We ran r²SCAN+rVV10 on the reaction GaCH3(g) + H* → GaH(CH3)* (insertion in a surface bond) at a surface Si atom on H-passivated Si(001)-2×1 (2.36 nm² cell) (remark: its k-points omit Γ, so the gap may be too wide) and found that its highest occupied orbital energy E$_{HOMO}$ of the unreacted slab (vacuum level at zero) is -5.38 eV and its lowest unoccupied eigenvalue of the slab prior to the step (E$_{vac}$ = 0) is -3.40 eV. We ran r²SCAN+rVV10 on the etch step (*Ge)2(*GeH)Si(OH) + HCl(g) → (*Ge)2(*GeH)SiCl + H2O(g) (HCl replacing OH) on Si0.5Ge0.5(100), with OH on each dimer's Si and H on its Ge, on alternate sides of the row (at the Si that starts bonded to O at 1.66, Ge at 2.39, Ge at 2.39 and Ge at 2.46 Å, whose 1.66 Å bond breaks, 1.22 nm² cell) (remark: its k-points omit Γ, so the gap may be too wide; one random arrangement of the alloy) and found that its slab valence band maximum (VBM) including surface states, relative to vacuum, before reaction is -4.73 eV, its vacuum-referenced lowest unoccupied eigenvalue of the slab prior to the step is -3.24 eV and its vacuum-referenced energy of the slab's highest occupied state after reaction and desorption of any volatile product is -4.90 eV. We ran HSE06//r²SCAN+rVV10 on HCl-modified hydroxylated α-cristobalite SiO$_{2}$(101), starting from 4.9 single silanols per nm² and adsorbing 3.7 HCl per nm² (1.63 nm² cell) and found that its highest occupied state of the slab relative to the vacuum level is -8.24 eV and its slab E$_{C}$ relative to the vacuum level is -1.99 eV. When an inhibitor layer of (dimethylamino)trimethylsilane (bound by SiMe3(NMe2) + H* → SiC3H9* + C2H7N) on wurtzite CoO(0001) with 5.7 bridging OH per nm² (a model of native cobalt oxide) (1.40 nm² cell, 0.7 molecules per nm²) is calculated with r²SCAN+rVV10 (remark: this layer may not form), the slab HOMO energy vs. vacuum is -4.14 eV and the lowest unoccupied eigenvalue of the slab, aligned to the vacuum level is -3.21 eV. We ran r²SCAN+rVV10 on the reaction InCH3(g) → InCH3* (adsorption of a growth species) on H/InP(001)-(2×2) (one H on each dimer, 1.39 nm² cell) (remark: its k-points omit Γ, so the gap may be too wide) and found that its highest occupied level of the slab (before adsorption, relative to vacuum) is -5.05 eV, its lowest unoccupied level of the slab (before adsorption, relative to vacuum) is -3.59 eV, its highest occupied level of the slab (with the molecule adsorbed, relative to vacuum) is -4.88 eV and its lowest unoccupied level of the slab (with the molecule adsorbed, relative to vacuum) is -3.58 eV. We ran r²SCAN+rVV10 on the etch step (*N)SiF3 + H2O(g) → *NH + SiF3(OH)(g) (H2O breaking the last Si-N back bond; once the site has reacted with 2 HF) on β-Si3N4(0001) with 6.0 OH and 6.0 NH per nm² (1.50 nm² cell) (remark: one edge is a state of the slab's back; the surface is metastable, as it has a lower form) and found that its slab valence band maximum (VBM) including surface states, relative to vacuum, before reaction is -6.47 eV, its vacuum-referenced lowest unoccupied eigenvalue of the slab prior to the step is -1.86 eV, its vacuum-referenced energy of the slab's highest occupied state after reaction and desorption of any volatile product is -6.17 eV and its vacuum-aligned lowest unoccupied level of the product slab, free of gaseous products is -1.53 eV. When OH-covered m-ZrO$_{2}$($\bar{1}$11) with 4.5 nm⁻² bridge-bonded OH, after one-for-one Br-for-OH exchange of 4.5 OH nm⁻² (1.33 nm² cell) is calculated with HSE06//r²SCAN+rVV10, the highest occupied state of the slab relative to the vacuum level is -7.68 eV and the slab E$_{C}$ relative to the vacuum level is -3.40 eV. We ran HSE06-D3(BJ)//r²SCAN+rVV10 on fluorinated anatase TiO$_{2}$(101) with an F coverage of 10.3 nm⁻² (1.16 nm² cell) and found that its highest occupied state of the slab relative to the vacuum level is -10.48 eV and its slab E$_{C}$ relative to the vacuum level is -6.35 eV. We ran r²SCAN+rVV10 on a full inhibitor layer of 1,2-ethanedithiol (bound by ethanedithiol + OH* → C2H5S2* + H2O) on amorphous Al2O3 with 7.2 OH per nm² (1.11 nm² cell, 2.7 molecules per nm²) (remark: one patch of a glass that a learned potential made; the full layer is unfavourable at 200 °C and 100 Pa; the slab has a lower form) and found that its slab HOMO energy vs. vacuum is -5.84 eV and its lowest unoccupied eigenvalue of the slab, aligned to the vacuum level is -2.70 eV. When initially bare wurtzite ZnO(10$\bar{1}$0) with 3.0 O/nm² each replaced by 2 F (1.34 nm² cell) is calculated with r²SCAN+rVV10, the highest occupied state of the slab relative to the vacuum level is -6.82 eV and the slab E$_{C}$ relative to the vacuum level is -5.52 eV. When surface-chlorinated ($\bar{1}$11)-oriented monoclinic HfO$_{2}$ carrying 2.3 terminally bound and 6.9 bridge-bonded Cl per nm² (1.31 nm² cell) is calculated with HSE06-D3(BJ)//r²SCAN+rVV10 (remark: includes the strain of a crowded layer), the slab HOMO energy vs. vacuum is -8.45 eV and the lowest unoccupied eigenvalue of the slab, aligned to the vacuum level is -3.81 eV. When the etch step (*Ge)(*GeH)2GeF + H2O(g) → (*Ge)(*GeH)GeF(OH) + *GeH2 (H2O breaking the Ge-Ge chain bond) on H-covered Ge(110) with one adatom bound to each topmost Ge (1.36 nm² cell) is calculated with r²SCAN+rVV10 (remark: its k-points omit Γ, so the gap may be too wide), the slab valence band maximum (VBM) including surface states, relative to vacuum, before reaction is -5.18 eV and the vacuum-referenced lowest unoccupied eigenvalue of the slab prior to the step is -3.05 eV. We ran r²SCAN+rVV10 on the etch step Br2(g) → Br (on 1 In and 1 Zn) + Br (on 1 O) (Br2 breaking its Br-Br bond) on bare surface of noncrystalline InGaZnO$_{4}$ (1.16 nm² cell) (remark: one patch of a glass that a learned potential made) and found that its slab valence band maximum (VBM) including surface states, relative to vacuum, before reaction is -7.25 eV, its vacuum-referenced lowest unoccupied eigenvalue of the slab prior to the step is -5.33 eV and its change in the slab's outward dipole per simulation cell from the unreacted surface to the products before desorption is 0.24 e Å. We ran r²SCAN+rVV10 on the etch step (*C)3Si(OH) + HF(g) + H2O(g) → (*C)2SiF(OH) + *CH + H2O(g) (HF breaking the Si-C back bond, with H2O as the proton's relay) on OH-covered 4H-SiC(0001) (one OH on each outermost Si) (0.98 nm² cell) (remark: on the hexagonally stacked one of this polytype's two terraces) and found that its slab valence band maximum (VBM) including surface states, relative to vacuum, before reaction is -5.79 eV, its vacuum-referenced lowest unoccupied eigenvalue of the slab prior to the step is -3.01 eV, its vacuum-referenced energy of the slab's highest occupied state after reaction and desorption of any volatile product is -6.00 eV and its vacuum-aligned lowest unoccupied level of the product slab, free of gaseous products is -3.27 eV. We ran HSE06-D3(BJ)//r²SCAN+rVV10 on the AgCl surface with (100) orientation (1.81 nm² cell) (remark: the whole slab distorted, so it may not be the real surface) and found that its highest occupied state of the slab relative to the vacuum level is -6.84 eV and its slab E$_{C}$ relative to the vacuum level is -4.13 eV. When initially bare diamond(100), with symmetric dimers (2×1), after adsorbing 1.0 O per nm² (1.01 nm² cell) is calculated with HSE06//r²SCAN+rVV10 (remark: r2SCAN+rVV10 missed its lab check on level shifts; r2SCAN+rVV10's magnetism here may be an artefact), the highest occupied state of the slab relative to the vacuum level is -6.50 eV and the slab E$_{C}$ relative to the vacuum level is -3.91 eV.